Simulation summary

1. N on Si's site near the interface of SiO2 on Si(001), z = 2.8 Å into Si, with z = 0 at interface 1: HSE06 (remark: one site in one model; shallow levels aren't counted; includes a wider rearrangement of the stack) most stable defect charge state with the Fermi energy at the top of the silicon valence band 1 e, most stable charge state for a Fermi level at the Si conduction-band edge -1 e
2. H_i near the interfaces of the HfO₂/SiO₂/Si(001) stack, 6.5 Å from interface 1 into the Si, upper Si(001)–SiO₂ interface, q = +1: bonded to 2 Si, q = -1: bonded to 1 Si: r2SCAN (remark: one site in one model; shallow levels aren't counted; its depth differs with its charge) most stable defect charge state with the Fermi energy at the top of the silicon valence band 1 e, most stable charge state for a Fermi level at the Si conduction-band edge -1 e